Calculated properties

At the r²SCAN+rVV10 level, a wurtzite Al0.67Sc0.33N(0001) thin-film capacitor with its top and bottom Mo(110) electrodes shorted together (8 cation planes thick, ordered alloy with zigzag chains of the rarer cation, at +2% biaxial strain, bcc Mo strained to fit the film, abrupt single-domain model, at the interface that the polarization points away from) (remark: not checked against measurements; the electrode is strained by up to 5.7%) shows an areal density of contacts from the film's N to the electrode's Mo of 18.5 per nm², a shortest length of contacts from the film's N to the electrode's Mo of 2.07 Å, a mean length of contacts from the film's N to the electrode's Mo of 2.34 Å, an areal density of contacts from the film's Al to the electrode's Mo of 13.9 per nm², a shortest length of contacts from the film's Al to the electrode's Mo of 2.63 Å and a mean length of contacts from the film's Al to the electrode's Mo of 2.92 Å.

According to r²SCAN+rVV10, the MoN(0001)/w-Al0.86Sc0.14N(0001)/MoN(0001) junction in short circuit with Mo termination of both electrodes (8 cation planes thick, ordered alloy with zigzag chains of the rarer cation, NiAs-type MoN strained to fit the film, abrupt single-domain model, at the interface that the polarization points away from) (remark: not checked against measurements) has an areal density of contacts from the film's N to the electrode's Mo of 21.4 per nm², a shortest length of contacts from the film's N to the electrode's Mo of 2.14 Å, a mean length of contacts from the film's N to the electrode's Mo of 2.35 Å, an areal density of contacts from the film's Al to the electrode's Mo of 19.7 per nm², a shortest length of contacts from the film's Al to the electrode's Mo of 2.70 Å and a mean length of contacts from the film's Al to the electrode's Mo of 2.99 Å.